First-principles data

According to r2SCAN+D3(BJ), KBH8O7 (#2) (remark: doubtful: it includes the strain energy of another functional's geometry) has a formation energy per atom of -1.31 eV per atom.
At the HSE06@PBE level, NaLuS2 (R-3m) shows a calculated lowest direct band-gap energy E_dir of 4.405 eV.
At the PET-OMAD-S (machine-learned potential) level, In2AsSb (R-3m) (+2% biaxial strain in the (10-10) plane) shows a V/N of 25.3 A^3/atom.
At the DFT (PBE) level, Co2NiAl (#187) shows a theoretical density of 7.252 g cm⁻³, an average nearest-neighbor distance of 2.478 Å, a unit-cell edge length a of 2.605 Å, a c-axis lattice parameter of 7.934 Å and a mean Ni-site bond distance (CN = 12) of 2.536 Å.